Computed values

Y2ZrRh3 (space group P-3m1, #164); MS-B86bl (remark: doubtful: it includes the strain energy of another functional's geometry); formation energy: -0.79 eV/atom
SrPdAgAs2 (space group P4/nmm), (100) surface, 4.4 Å film; vdW-DF; density of states within about 0.2 eV of the Fermi level: 0.436 states/eV per atom
scheelite-type zirconium silicate; MACE-MPA-0 (machine-learned potential); elastic constant C44: 80.06 GPa; Poisson's ratio (Hill average): 0.312; longitudinal speed of sound in a polycrystal: 8.306 km/s; transverse speed of sound in a polycrystal: 4.343 km/s; elastic Debye temperature: 665.7 K [observed: ZrSiO4 (phase not stated): Poisson's ratio 0.25 (298 K); ZrSiO4 (zircon (metamict)): transverse speed of sound 4.086 km/s (298 K, metamict, radiation-damaged; Hill average, ultrasonic pulse); ZrSiO4 (zircon, I41/amd): Debye temperature 725 K (derived from elastic constants); ZrSiO4 (zircon, metamict): longitudinal speed of sound 8.308 km/s (single crystal, 298 K, metamict (radiation-damaged), Hill average from single-crystal elastic constants, ultrasonic pulse)]
Zn2PbSnTe4 (space group P2/m, #10); GGA-PBEsol; mean distance from Zn to its 6 nearest neighbours: 2.873 Å
Sr2OTe (space group Cmcm); MACE-MPA-0 (machine-learned potential); formation energy: -2.24 eV/atom
TiMo3Te8 (space group Pmm2), Sb substituting for Te (site 3 of 4), 1 in 16; r2SCAN+rVV10; density of states within about 0.4 eV of the Fermi level: 0.445 states/eV per atom
chalcopyrite silver indium selenide (space group I-42d, #122), Bi(Ag), on 1 of 8 sublattice sites; r²SCAN; lattice constant a: 6.289 Å; mean distance from the doped site to its 4 nearest neighbours: 2.877 Å; change in volume per atom: 3.680 %
B1 indium phosphide, Zr(In), on 1 of 16 sublattice sites; HSE; density of states within about 0.4 eV of the Fermi level: 0.322 states/eV per atom
Pd8CuGe2(001) (space group Immm, #71), 17.2 Å slab; SOGGA (remark: doubtful: it includes the strain energy of another functional's geometry); surface energy: 1.83 J/m2
PdFeOTe(101) (space group P4/nmm, #129), 3.5 Å slab; HISS (remark: doubtful: this k-mesh is coarse for a metal); work function: 5.36 eV
Cs3K2NaP3H3 (space group R3, #146); GGA-PBEsol; volume: 28.8 Å³/atom
Pt2B (space group P63/mmc, #194), Li(Pt), doped with 25% lithium; r²SCAN; density of states within about 0.4 eV of the Fermi level: 0.373 states/eV per atom
In2AlPSb2 (space group Cm, #8), Mg(Al) (next to 2 P and 2 Sb), on 1 of 6 sublattice sites; DFT-LDA (remark: doubtful: it includes the strain energy of another functional's geometry); substitution energy: -0.02 eV
Ti2VNb2Cr2 (space group C2/m, #12); mBEEF; density of states within about 0.4 eV of the Fermi level: 1.304 states/eV per atom
Zr2Ti2CrN5 (space group I4/mmm), neutral Zr vacancy, 50-atom cell; r²SCAN; mean outward shift of the defect site's first shell of neighbours: 0.087 Å; largest shift of a host atom: 0.142 Å
La5TaNbO12 (space group C2, #5); BEEF-vdW (remark: doubtful: it includes the strain energy of another functional's geometry); formation energy: -3.36 eV/atom
AlB3P3As (space group Pm, #6), Te(As), on 1 of 8 sublattice sites; PET-OMAD-S (machine-learned potential); substitution energy: 1.32 eV
Hf3Cu4SiGe (space group P-6); r²SCAN; calculated band gap: 0.00 eV
Pb2HgSnTe3Se (space group Pm, #6); HSE (remark: doubtful: it includes the strain energy of another functional's geometry); energy of mixing from Pb2HgSnTe4 and Pb2HgSnSe4 in the P2/m structure: -25.33 meV/atom
orthorhombic SiS2 (space group Ibam); HSE; calculated widest gap near the Fermi level: 3.881 eV; calculated gap between filled and empty levels: 3.881 eV
RhCu2 (space group P-3m1), Co substituting for Rh, 1 in 9; HSE; substitution energy: -0.51 eV
Ga3AlBAs5 (space group Cm, #8), Fe(Ga) (site 2 of 3), on 1 of 15 sublattice sites; HSE; calculated widest gap near the Fermi level: 0.950 eV; calculated gap between filled and empty levels: 0.950 eV; net spin moment of the cell: 5 μB; largest spin moment on one atom: 3.696 μB
Zr3Ti3Ge2P (space group P-62m, #189); HSE; density of states within about 0.4 eV of the Fermi level: 0.288 states/eV per atom
BaCaSn (space group Pnma); r²SCAN; calculated band gap: 0.52 eV